Computed values

| Crystal | Symmetry | System | Theory | Remark | Result |
|---|---|---|---|---|---|
| Al0.67Sc0.33N (wurtzite), Zn content 8.33% and Ti content 8.33% of cation sites | - | stress-free, one quasi-random Al24Sc16Ti4Zn4N48 cell, single domain | r²SCAN+rVV10 | this method missed its lab check; functionals disagree widely | piezoelectric constant d33,f of a clamped film (along c) 18.28 pm/V |
| Ta substituting for one Ti atom at a depth of 1.3 Å in Al-terminated γ-TiAl(110) | - | indices of the four-atom cell | rev-vdW-DF2 | - | height of Ta above the clean surface's top atoms -1.33 Å; displacement of Ta from the lattice site 0.02 Å; distance from Ta to the nearest Al 2.81 Å; distance from Ta to the nearest Ti 2.81 Å; Bader charge of Ta -0.68 e; largest displacement of a host atom 0.02 Å |
| amorphous form of InGaZnO4 | - | Zn atom (bonded to 4 O; 2.99 Å from the defect) at interstitial H (charge -1; as a hydroxyl; nearest metals Zn at 2.4 Å, Zn at 2.4 Å, Zn at 2.4 Å, Zn at 2.9 Å and Zn at 3.0 Å) | LAK on r²SCAN geometries | such values missed their lab check; a learned potential made the glass; metals trap two of the electrons, and in HSE06 such forms are almost never as stable as charge +1; includes a lasting rearrangement of the glass | quadrupole coupling C_Q of ⁶⁷Zn 25.9 MHz |
| Ni | - | substitutional scandium atom | RPBE | this method missed its lab check | relaxation volume 7.9 Å³; slope of the formation energy with tensile biaxial strain in the (111) plane -125 meV/%; slope of the formation energy with tensile strain under uniaxial stress along [100] -25 meV/% |
| paratellurite (O2Te) | - | interstitial tantalum atom | HSE06 | this charge state isn't settled | distance from the Ta atom to its nearest neighbour, O (charge +5) 1.86 Å; distance from the Ta atom to its nearest neighbour, O (charge +3) 1.82 Å; distance from the Ta atom to its nearest neighbour, O (charge +1) 1.86 Å |
| Al2Pt | Fm-3m | V_Al–Cl complex | r2SCAN | not checked against measurements; a lower, broken-up form of the interstitial isn't counted | log10 of the vacancies per host atom needed to trap half of the Cl (100 °C) -34.1; log10 of the vacancies per host atom needed to trap half of the Cl (400 °C) -18.4; log10 of the vacancies per host atom needed to trap half of the Cl (800 °C) -11.1 |
| Si2Zr | Cmcm | titanium substitutional on zirconium | r2SCAN | - | relaxation volume (216-site supercell) -6.4 Å³; distance from the defect atom to the nearest Si atom 2.67 Å; Bader charge of the Ti defect atom 1.32 e |
| m-O2Zr | - | interstitial nitrogen atom, charge -1, at a 3-fold site of O, C1 symmetry, local vibrational mode: the only one, mainly a stretch of O-N | HSE06 at r²SCAN's lattice | its lab check passed, but had no case like this; the structure may be metastable in r2SCAN | harmonic wavenumber 953 cm-1 |
| *CH2N → *CH2 + *N on theta-CuAl2(001) (Al-terminated) | - | - | optB88-vdW//rev-vdW-DF2 | the same calculation in rev-vdW-DF2 missed its lab check | activation barrier from the adsorbed reactant 1.02 eV |
| amorphous In-Zn oxide (In:Zn = 1:1) | - | O atom (neighbours Zn at 1.93 Å (which has 4 O), Zn at 1.96 Å (2 O), Zn at 1.97 Å (5 O), In at 2.12 Å (5 O); 3.06 Å from the defect) at an O vacancy (charge 0; the missing O was bonded to 1 In and 3 Zn; nearest metals Zn at 1.4 Å, Zn at 1.8 Å, Zn at 1.9 Å, In at 2.3 Å and Zn at 3.0 Å) | r2SCAN | not checked against measurements; a learned potential made the glass; with the core hole its sign may differ | initial-state O 1s binding-energy shift (relative to its element's mean in the defect-free film) 0.21 eV; initial-state O 1s binding-energy shift (relative to the same atom without the defect) 0.28 eV |
| subsurface interstitial P under the Ni/Si-terminated NiSi(111) surface | - | axes b < a < c, 1.3 P atoms/nm², most stable site 2.15 to 4.3 Å deep | rev-vdW-DF2 | this method missed its lab check on pure metals; metastable, as a structure with a displaced host atom lies over 1 eV lower | absorption energy (P taken from gaseous PH3 minus 3/2 H2, negative if exothermic) 3.19 eV; energy relative to P on the surface 4.49 eV |
| Al2SiO5 on (0001) GaN | - | mean line of the regular N atoms inside the GaN in a stack | HSE06 ΔSCF | one small model of the interface | core-level N 1s binding energy (from the valence band maximum of GaN, calibrated to one measured line) 395.26 eV |